Relaxed structures from a DFT study of Pt on Ga's site in InGaAs2 (P-4m2)

They can include metastable forms and reference structures, such as a clean host or a free molecule. Learned potentials proposed many of the starting structures, and made any amorphous part.

A periodic cell (As128Ga63In64Pt, net moment 1 μB), relaxed in r2SCAN:
256
Lattice="-16.6122 0 11.8448 16.6122 0 11.8448 0 16.6122 -11.8448" pbc="T T T"
As -0.028 14.536 -10.249
Ga 2.033 14.536 -8.867
In -4.164 12.462 -5.913
In -0.012 12.452 -5.921
In -8.31 16.604 -5.906
In -4.164 16.609 -5.913
As 4.161 10.388 -4.355
As 4.171 14.536 -4.397
As 8.287 14.536 -4.397
As -0.004 6.227 -4.327
As -4.165 10.39 -4.309
As -0.007 10.377 -4.326
As -8.313 14.536 -4.297
As -4.165 14.536 -4.308
As -0.005 14.536 -4.334
Ga -2.077 6.23 -2.962
Ga 2.071 6.23 -2.965
Ga -2.08 10.381 -2.958
Ga 2.082 10.39 -2.982
Ga -2.078 14.536 -2.961
Ga 2.094 14.536 -3.006
Ga 6.229 14.536 -3.007
Ga -6.242 10.392 -2.937
Ga -10.383 14.536 -2.916
Ga -6.239 14.536 -2.931
As -2.075 8.304 -1.598
As 2.08 8.315 -1.612
As -6.251 12.468 -1.556
As -2.073 12.459 -1.599
As 2.086 12.468 -1.624
As 6.229 12.466 -1.627
As -6.251 16.604 -1.556
As 2.086 16.603 -1.624
As 6.229 16.605 -1.627
As 10.372 16.603 -1.624
As -10.383 16.603 -1.541
In -0.006 0.003 0.004
In -0.005 4.158 0.004
In 4.143 4.175 -0.007
In -4.149 8.302 0.004
In 0.006 8.312 -0.006
In 4.152 8.32 -0.009
In 8.306 8.32 -0.009
In -4.148 12.456 0.004
In 0.013 12.463 -0.013
In 4.158 12.466 -0.019
In 8.3 12.466 -0.019
In 12.445 12.463 -0.013
In 0.013 16.608 -0.013
In 4.158 16.606 -0.019
In 8.3 16.606 -0.019
In 12.445 16.608 -0.013
In -12.445 12.482 0.09
In -8.321 12.482 0.09
In -12.445 16.59 0.09
In -8.321 16.59 0.09
As -4.165 2.07 1.592
As -0.01 2.081 1.6
As 4.148 2.116 1.602
As -8.306 6.208 1.596
As -4.155 6.222 1.599
As 0.001 6.237 1.599
As 4.152 6.251 1.596
As 8.306 6.251 1.596
As -12.464 10.343 1.602
As -8.302 10.343 1.602
As -4.144 10.378 1.6
As 0.011 10.389 1.592
As 4.156 10.397 1.59
As 8.302 10.397 1.59
As 12.447 10.389 1.592
As -4.126 14.536 1.596
As 0.016 14.536 1.593
As 4.158 14.536 1.589
As 8.3 14.536 1.589
As 12.442 14.536 1.593
As -12.43 14.536 1.746
As -8.336 14.536 1.746
Ga -2.089 2.075 2.958
Ga 2.07 2.091 2.959
Ga 6.229 2.229 2.956
Ga -6.232 6.215 2.962
Ga -2.077 6.23 2.961
Ga 2.078 6.244 2.962
Ga 10.38 6.244 2.962
Ga 6.229 6.298 2.958
Ga -10.383 10.23 2.956
Ga -6.224 10.368 2.959
Ga -2.066 10.385 2.958
Ga 2.084 10.392 2.96
Ga 6.229 10.412 2.959
Ga 10.374 10.392 2.959
Ga 14.524 10.384 2.958
Ga -6.187 14.536 2.977
Ga -2.055 14.536 2.964
Ga 2.088 14.536 2.961
Ga 6.229 14.536 2.96
Ga 10.37 14.536 2.961
Ga 14.513 14.536 2.964
Pt -10.383 14.536 3.122
As -10.383 12.345 4.166
As -2.09 0 4.325
As 2.057 0.011 4.319
As -6.235 4.14 4.327
As -2.086 4.15 4.323
As 2.071 4.166 4.323
As 6.229 4.257 4.34
As -10.383 8.202 4.34
As -6.225 8.293 4.323
As -2.068 8.309 4.323
As 2.081 8.319 4.327
As 10.377 8.319 4.327
As 6.229 8.354 4.331
As -14.555 12.448 4.319
As -6.211 12.448 4.319
As -2.064 12.459 4.325
As 2.085 12.464 4.33
As 6.229 12.474 4.333
As 10.373 12.464 4.33
As 14.522 12.459 4.325
As 2.085 16.607 4.33
As 6.229 16.598 4.333
As 10.373 16.607 4.33
In 4.185 0.01 5.845
In -12.427 12.449 5.845
In -8.339 12.449 5.845
In -0.012 0.007 5.924
In -12.458 4.136 5.932
In -8.308 4.136 5.932
In -4.16 4.144 5.928
In -0.007 4.157 5.918
In 4.146 4.171 5.922
In 8.312 4.171 5.922
In -12.467 8.288 5.922
In -8.3 8.288 5.922
In -4.147 8.302 5.918
In 0.006 8.315 5.928
In 4.154 8.323 5.933
In 8.304 8.323 5.932
In 12.452 8.315 5.928
In -4.142 12.452 5.924
In 0.009 12.462 5.932
In 4.156 12.467 5.938
In 8.302 12.467 5.938
In 0.009 16.609 5.932
In 4.156 16.604 5.938
As -12.453 2.065 7.542
As -8.313 2.065 7.542
As -4.165 2.069 7.535
As -0.007 2.082 7.519
As 4.161 2.071 7.49
As 8.297 2.071 7.49
As 12.465 2.082 7.519
As -12.463 6.218 7.525
As -8.304 6.218 7.525
As -4.15 6.227 7.518
As -0.004 6.232 7.518
As 4.15 6.241 7.525
As 8.309 6.241 7.525
As 12.462 6.232 7.518
As -8.315 10.388 7.49
As -4.147 10.377 7.519
As 0.011 10.39 7.535
As 4.159 10.394 7.542
As 8.299 10.394 7.542
As -4.149 14.536 7.511
As 0.011 14.536 7.537
As 4.159 14.536 7.548
Ga -6.249 14.536 8.839
Ga -14.524 2.067 8.908
Ga -10.383 2.064 8.919
Ga -6.242 2.067 8.908
Ga -2.08 2.078 8.886
Ga 2.082 2.069 8.862
Ga 6.229 2.076 8.863
Ga 10.377 2.069 8.862
Ga 14.539 2.078 8.886
Ga -10.383 6.228 8.883
Ga -6.226 6.23 8.88
Ga -2.077 6.23 8.883
Ga 2.071 6.229 8.88
Ga 6.229 6.231 8.884
Ga 10.387 6.229 8.88
Ga -10.383 10.383 8.863
Ga -6.236 10.39 8.862
Ga -2.074 10.381 8.886
Ga 2.088 10.392 8.908
Ga 6.229 10.395 8.919
Ga -2.076 14.536 8.884
Ga 2.085 14.536 8.913
As -2.073 0 10.246
As 2.08 4.144 10.232
As 6.229 4.147 10.236
As 10.378 4.144 10.232
As -14.545 4.159 10.246
As -6.221 4.159 10.246
As -2.075 4.155 10.247
As 14.533 4.155 10.247
As -10.383 8.312 10.236
As -6.234 8.315 10.232
As -2.079 8.304 10.247
As 2.067 8.3 10.246
As 10.391 8.3 10.246
As -6.24 12.468 10.22
As -2.081 12.459 10.246
As -10.383 4.159 10.254
As 6.229 8.3 10.254
As 2.097 12.468 10.289
As 6.229 12.468 10.304
As 2.097 16.604 10.289
In -4.148 0.003 11.849
In 0.006 4.147 11.839
In 4.152 4.139 11.836
In 8.306 4.139 11.836
In 12.452 4.147 11.839
In -8.297 4.175 11.838
In -4.149 4.157 11.848
In -4.16 8.312 11.839
In -0.005 8.302 11.848
In 4.143 8.284 11.838
In 8.315 8.284 11.838
In -0.006 12.456 11.849
As -8.302 2.116 13.447
As -4.144 2.081 13.445
As 0.011 2.07 13.437
As 4.156 2.062 13.435
As 8.302 2.062 13.435
As -4.155 6.237 13.443
As 0.001 6.222 13.443
As 4.152 6.208 13.441
As -0.01 10.378 13.445
Ga 6.229 2.047 14.803
Ga -6.224 2.091 14.804
Ga -2.066 2.075 14.803
Ga 2.084 2.067 14.804
Ga 10.374 2.067 14.804
Ga -2.077 6.23 14.806
Ga 2.078 6.216 14.807
Ga 6.229 6.161 14.803
Ga 2.07 10.368 14.804
As -10.383 0.114 16.011
As -6.211 0.011 16.164
As -2.064 0 16.17
As 2.081 4.14 16.172
As 6.229 4.105 16.176
As -6.225 4.166 16.168
As -2.068 4.15 16.168
As -2.086 8.309 16.168
As 2.071 8.293 16.168
In -8.339 0.01 17.69
In -4.142 0.007 17.769
In 0.006 4.144 17.773
In -4.148 4.157 17.763
In -0.007 8.302 17.763
As 0.011 2.069 19.38
As -2.081 0 22.091

A periodic cell (As128Ga63In64Pt, charge -1), relaxed in r2SCAN:
256
Lattice="-16.6122 0 11.8448 16.6122 0 11.8448 0 16.6122 -11.8448" pbc="T T T"
As -0.098 14.535 -10.26
Ga 1.95 14.535 -8.893
In -0.014 12.447 -5.923
In -4.167 12.461 -5.912
In -8.313 16.602 -5.895
In -4.167 16.61 -5.912
As 4.16 10.402 -4.368
As 4.172 14.535 -4.42
As 8.287 14.535 -4.42
As -0.003 6.227 -4.326
As -4.163 10.388 -4.308
As -0.006 10.374 -4.325
As -8.316 14.535 -4.283
As -4.162 14.535 -4.308
As -0.004 14.535 -4.339
Ga -2.077 6.229 -2.961
Ga 2.072 6.228 -2.962
Ga -2.076 10.378 -2.959
Ga 2.09 10.389 -2.989
Ga -2.071 14.535 -2.964
Ga 2.105 14.535 -3.023
Ga 6.229 14.535 -3.032
Ga -6.237 10.397 -2.932
Ga -10.383 14.535 -2.89
Ga -6.232 14.535 -2.926
As -2.075 8.303 -1.595
As 2.082 8.315 -1.614
As -6.249 12.467 -1.553
As -2.066 12.456 -1.603
As 2.091 12.469 -1.633
As 6.229 12.468 -1.639
As -6.249 16.604 -1.553
As 2.091 16.602 -1.633
As 6.229 16.603 -1.639
As 10.367 16.602 -1.633
As -10.383 16.593 -1.501
In -0.005 4.157 0.007
In 4.141 4.167 0.001
In -8.295 8.292 0.002
In -4.149 8.301 0.007
In 0.01 8.312 -0.005
In 4.154 8.319 -0.01
In 8.304 8.319 -0.01
In -4.139 12.455 -0.001
In 0.022 12.463 -0.018
In 4.163 12.466 -0.026
In 8.295 12.466 -0.026
In 12.436 12.463 -0.018
In 0.022 16.607 -0.018
In 4.163 16.605 -0.026
In 8.295 16.605 -0.026
In 12.436 16.607 -0.018
In -12.465 12.507 0.12
In -8.301 12.507 0.12
In -12.465 16.563 0.12
In -8.301 16.563 0.12
As -4.169 2.068 1.592
As -0.013 2.08 1.6
As 4.148 2.111 1.608
As -8.307 6.207 1.597
As -4.157 6.22 1.601
As 0.003 6.238 1.601
As 4.154 6.251 1.597
As 8.305 6.251 1.597
As -12.465 10.347 1.608
As -8.302 10.347 1.608
As -4.141 10.379 1.6
As 0.016 10.391 1.592
As 4.158 10.399 1.588
As 8.3 10.399 1.588
As 12.443 10.391 1.592
As -4.056 14.535 1.585
As 0.049 14.535 1.589
As 4.168 14.535 1.585
As 8.29 14.535 1.585
As 12.409 14.535 1.589
As -12.529 14.535 1.79
As -8.237 14.535 1.79
Ga -2.092 2.071 2.957
Ga 2.068 2.084 2.962
Ga 6.229 2.202 2.971
Ga -6.235 6.214 2.966
Ga -2.077 6.229 2.962
Ga 2.081 6.244 2.966
Ga 10.377 6.244 2.966
Ga 6.229 6.294 2.964
Ga -10.383 10.256 2.971
Ga -6.222 10.375 2.962
Ga -2.062 10.387 2.957
Ga 2.089 10.395 2.962
Ga 6.229 10.415 2.961
Ga 10.37 10.395 2.962
Ga 14.52 10.387 2.957
Pt -10.383 14.535 2.962
Ga -6.104 14.536 2.952
Ga -2.012 14.535 2.959
Ga 2.108 14.535 2.962
Ga 6.229 14.535 2.962
Ga 10.35 14.535 2.962
Ga 14.471 14.535 2.959
As -10.383 12.39 4.133
As -2.099 -0.001 4.326
As 2.041 0.005 4.315
As -6.239 4.137 4.331
As -2.086 4.149 4.322
As 2.072 4.166 4.323
As 6.229 4.251 4.338
As -10.383 8.208 4.339
As -6.226 8.293 4.323
As -2.068 8.309 4.322
As 2.085 8.322 4.331
As 10.374 8.322 4.331
As 6.229 8.356 4.334
As -14.571 12.454 4.315
As -6.195 12.454 4.315
As -2.055 12.46 4.326
As 2.092 12.465 4.335
As 6.229 12.475 4.338
As 10.366 12.465 4.335
As 14.513 12.46 4.326
As 2.092 16.606 4.335
As 6.229 16.596 4.338
As 10.366 16.606 4.335
In 4.201 0.005 5.803
In -12.411 12.453 5.803
In -8.355 12.454 5.803
In -0.014 0.011 5.922
In -12.455 4.13 5.941
In -8.311 4.13 5.941
In -4.16 4.143 5.928
In -0.005 4.157 5.917
In 4.149 4.167 5.924
In 8.31 4.167 5.925
In -12.464 8.292 5.925
In -8.303 8.292 5.924
In -4.149 8.301 5.917
In 0.006 8.316 5.928
In 4.157 8.328 5.941
In 8.301 8.328 5.941
In 12.452 8.316 5.929
In -4.14 12.448 5.922
In 0.013 12.461 5.933
In 4.159 12.469 5.949
In 8.299 12.469 5.949
In 0.013 16.61 5.933
In 4.159 16.602 5.95
As -4.163 2.071 7.537
As -0.006 2.085 7.519
As 4.161 2.057 7.476
As 8.298 2.057 7.477
As 12.464 2.085 7.519
As -12.462 6.218 7.526
As -8.304 6.218 7.526
As -4.15 6.227 7.518
As -0.003 6.232 7.518
As 4.15 6.24 7.526
As 8.308 6.24 7.526
As 12.462 6.232 7.518
As -8.314 10.402 7.476
As -4.148 10.374 7.519
As 0.009 10.388 7.537
As -4.15 14.535 7.506
As 0.008 14.535 7.537
As -12.449 2.061 7.556
As -8.317 2.061 7.556
As 4.163 10.397 7.556
As 8.295 10.397 7.556
As 4.162 14.535 7.562
Ga 6.229 2.075 8.85
Ga -10.383 10.384 8.85
Ga -6.259 14.535 8.822
Ga -10.383 2.047 8.946
Ga -14.529 2.062 8.913
Ga -6.237 2.062 8.913
Ga -2.076 2.08 8.886
Ga 2.09 2.069 8.855
Ga 10.368 2.069 8.855
Ga 14.534 2.08 8.886
Ga -10.383 6.224 8.888
Ga -6.226 6.228 8.882
Ga -2.077 6.229 8.884
Ga 2.072 6.231 8.882
Ga 6.229 6.235 8.888
Ga 10.386 6.231 8.882
Ga -6.244 10.389 8.855
Ga -2.078 10.378 8.886
Ga 2.083 10.397 8.913
Ga 6.229 10.411 8.946
Ga -2.083 14.535 8.88
Ga 2.078 14.535 8.918
As -2.066 0.002 10.242
As 2.082 4.143 10.231
As 6.229 4.144 10.231
As 10.377 4.143 10.231
As -14.544 4.158 10.249
As -6.222 4.158 10.249
As -2.074 4.156 10.25
As 14.533 4.156 10.25
As -10.383 8.315 10.231
As -6.235 8.315 10.231
As -2.079 8.303 10.25
As 2.068 8.3 10.249
As 10.39 8.3 10.249
As -6.245 12.469 10.212
As -2.088 12.456 10.242
As -10.383 4.156 10.262
As 6.229 8.302 10.262
As 2.095 12.467 10.292
As 6.229 12.478 10.344
As 2.096 16.604 10.292
In -4.139 0.004 11.843
In 16.598 0.004 11.843
In 0.009 4.147 11.84
In 4.154 4.14 11.835
In 8.304 4.14 11.835
In 12.449 4.146 11.84
In -8.295 4.167 11.846
In -4.163 8.312 11.839
In 4.141 8.292 11.846
In -0.015 12.455 11.844
In -4.149 4.157 11.851
In -0.005 8.301 11.851
As -4.141 2.08 13.445
As 0.016 2.068 13.437
As 4.158 2.06 13.433
As 8.3 2.06 13.433
As -4.157 6.238 13.446
As 0.003 6.22 13.446
As 4.153 6.207 13.442
As -0.013 10.378 13.445
As -8.301 2.111 13.452
Ga 6.229 2.044 14.806
Ga -6.222 2.084 14.806
Ga -2.062 2.071 14.802
Ga 2.089 2.064 14.806
Ga 10.37 2.064 14.807
Ga -2.077 6.229 14.806
Ga 2.081 6.214 14.811
Ga 6.229 6.165 14.809
Ga 2.068 10.374 14.806
As -10.383 0.069 15.978
As -6.195 0.005 16.16
As -2.055 -0.001 16.171
As -2.068 4.149 16.167
As 2.085 4.137 16.176
As 6.229 4.103 16.179
As -6.226 4.166 16.168
As -2.086 8.309 16.167
As 2.072 8.293 16.168
In -8.355 0.005 17.648
In -4.14 0.011 17.766
In 0.006 4.143 17.773
In -4.149 4.157 17.761
In -0.005 8.301 17.761
As 0.009 2.071 19.382
As -2.088 0.002 22.087
